crystal, space group, case, method, result
orthorhombic PtCo2Fe3, #65, -, r²SCAN, net spin moment 2.2 μB per atom
tetragonal PtCoFe6, #123, -, SevenNet-l3i5 (machine-learned potential), lowest zone-center optical phonon frequency (negative if imaginary) 60.71 1/cm
aluminium monoselenide, -, "sheet, -0.75% uniaxial strain along a shortest lattice vector", GLLB-SC, theoretical bandgap 3.0 eV
orthorhombic AlGaB2N4, #25, -, PBE0@PBE, theoretical bandgap 4.4 eV